DFT results

compound & symmetry & functional & energy of mixing from Nb3Mo13 and Ta3Mo13 in the Pm-3m structure [meV/atom] \\
\hline
Ta₂NbMo₁₃ & P4/mmm & r2SCAN+D3(BJ)-ATM & -0.069 \\